Relaxed structures from a DFT study of S substituting for Al at the coincidence interface of NiAl(110) with Ru(0001)

They can include metastable forms and reference structures, such as a clean host or a free molecule. Learned potentials proposed many of the starting structures, and made any amorphous part.

A slab (Al55Ni56Ru60S), relaxed in r2SCAN with the first 31 atoms held:
172
Lattice="0 8.0993 0 -11.4542 -4.0497 0 0 0 33.82" pbc="T T F"
Ru -9.828 -2.691 12.832
Ru -7.493 -1.33 12.831
Ru -9.79 0.003 12.825
Ru -7.493 1.337 12.831
Ru -2.93 1.274 12.824
Ru -9.828 2.698 12.832
Ru -0.677 2.729 12.812
Ru -5.188 2.769 12.822
Ru -7.566 4.053 12.847
Ru -5.188 5.337 12.822
Ru -0.677 5.376 12.812
Ru -2.93 6.832 12.824
Ru -5.289 0.003 12.898
Ru -0.582 0.003 12.871
Ru -2.924 4.053 12.949
Al -11.429 -2.158 15.034
Al -8.602 -2.04 15.035
Al -5.777 -1.868 15.041
Al -5.777 1.874 15.041
Al -8.602 2.047 15.035
Al -11.429 2.165 15.034
Al -2.874 2.255 15.046
Al -2.874 5.851 15.046
Ni -7.287 0.003 15.085
Ni -4.118 0.003 15.106
Ni -1.669 0.003 15.1
Ni -9.928 4.053 15.083
Ni -4.55 4.053 15.07
Ni -1.196 4.053 15.053
Ni -7.091 4.053 15.24
Ni -10.062 0.003 15.262
S -2.922 4.054 4.82
Ru -3.716 2.634 6.442
Ru -1.293 4.053 6.439
Ru -3.716 5.475 6.442
Ru -8.244 -2.695 6.513
Ru -5.961 -1.35 6.515
Ru -10.548 -1.341 6.518
Ru -8.258 0.006 6.514
Ru -3.687 0.007 6.516
Ru -1.362 1.318 6.526
Ru -10.545 1.35 6.516
Ru -5.963 1.356 6.516
Ru -8.245 2.701 6.514
Ru -10.526 4.057 6.509
Ru -6.008 4.056 6.528
Ru -1.363 6.788 6.526
Ru -9.794 -2.695 8.592
Ru -7.509 -1.348 8.59
Ru -9.792 0.003 8.581
Ru -5.221 0.003 8.587
Ru -0.626 0.003 8.586
Ru -7.509 1.354 8.592
Ru -2.924 1.358 8.579
Ru -9.794 2.702 8.591
Ru -5.209 2.705 8.585
Ru -0.636 2.702 8.579
Ru -7.51 4.052 8.576
Ru -2.931 4.051 8.607
Ru -5.209 5.402 8.588
Ru -0.636 5.405 8.575
Ru -2.925 6.748 8.576
Ru -8.267 -2.701 10.735
Ru -5.967 -1.35 10.724
Ru -10.562 -1.337 10.737
Ru -8.262 0.003 10.733
Ru -3.703 0.003 10.685
Ru -10.563 1.343 10.736
Ru -5.966 1.356 10.723
Ru -8.267 2.706 10.736
Ru -3.673 2.7 10.74
Ru -10.549 4.053 10.705
Ru -1.401 4.054 10.678
Ru -3.673 5.405 10.739
Ru -1.39 1.346 10.759
Ru -5.995 4.053 10.753
Ru -1.389 6.759 10.76
Ni -10.041 -2.046 17.092
Ni -7.159 -2.002 17.099
Al -8.601 0.003 17.136
Al -5.716 0.003 17.074
Al -0.04 0.003 17.058
Ni -7.161 2.008 17.094
Ni -4.301 2.037 17.061
Ni -1.45 2.038 17.061
Ni -10.041 2.052 17.097
Al -8.59 4.053 17.119
Al -2.874 4.053 17.075
Ni -4.301 6.068 17.066
Ni -1.449 6.067 17.065
Al -2.88 0.002 17.158
Al -5.722 4.053 17.171
Al -0.026 4.053 17.157
Al -8.6 -2.022 19.129
Al -5.727 -2.019 19.133
Ni -10.04 0.002 19.14
Ni -7.154 0.004 19.114
Ni -4.31 0.002 19.134
Ni -1.44 0.001 19.124
Al -8.603 2.028 19.13
Al -5.727 2.025 19.126
Al -2.874 2.029 19.12
Al -0.021 2.024 19.121
Ni -10.047 4.054 19.102
Ni -7.167 4.052 19.144
Ni -4.287 4.054 19.137
Ni -1.459 4.055 19.134
Al -2.874 6.077 19.127
Al -0.021 6.081 19.128
Ni -10.039 -2.019 21.145
Al -8.597 0.003 21.149
Ni -7.166 2.031 21.149
Al -8.609 4.053 21.146
Ni -7.164 -2.025 21.157
Al -5.734 0.002 21.156
Al -2.873 0.002 21.154
Al -0.014 0.002 21.151
Ni -10.042 2.025 21.156
Ni -4.299 2.028 21.157
Ni -1.448 2.026 21.155
Al -5.729 4.054 21.158
Al -2.872 4.054 21.165
Al -0.02 4.054 21.157
Ni -4.3 6.079 21.175
Ni -1.446 6.08 21.171
Al -8.606 -2.021 23.162
Al -5.722 -2.022 23.192
Ni -10.038 0.006 23.184
Ni -7.165 0 23.182
Ni -4.294 -0.001 23.197
Ni -1.454 0 23.196
Al -8.599 2.027 23.162
Al -5.737 2.028 23.162
Al -2.873 2.027 23.181
Al -0.012 2.027 23.162
Ni -10.037 4.05 23.179
Ni -7.169 4.055 23.182
Ni -4.291 4.056 23.201
Ni -1.455 4.056 23.203
Al -2.873 6.078 23.207
Al -0.027 6.078 23.191
Ni -10.036 -2.021 25.173
Ni -7.18 -2.023 25.169
Al -8.601 0.003 25.193
Al -5.745 0.002 25.19
Al -0.003 0.002 25.188
Ni -10.024 2.027 25.17
Ni -7.167 2.028 25.173
Ni -4.313 2.028 25.158
Ni -1.435 2.028 25.16
Al -8.602 4.052 25.193
Al -5.746 4.053 25.189
Al -0.003 4.053 25.192
Ni -4.29 6.078 25.241
Ni -1.458 6.077 25.241
Al -2.874 -0.007 25.258
Al -2.874 4.063 25.264
Ni -10.018 0.004 27.114
Ni -7.185 0.001 27.112
Ni -4.403 0.034 27.103
Ni -1.342 0.035 27.102
Ni -4.41 4.02 27.104
Ni -1.343 4.02 27.107
Ni -10.021 4.052 27.111
Ni -7.182 4.053 27.112
Al -11.452 -2.021 27.309
Al -8.605 -2.023 27.296
Al -5.759 -2.022 27.288
Al -11.445 2.028 27.288
Al -8.598 2.028 27.296
Al -5.751 2.026 27.308
Al -2.875 2.028 27.258
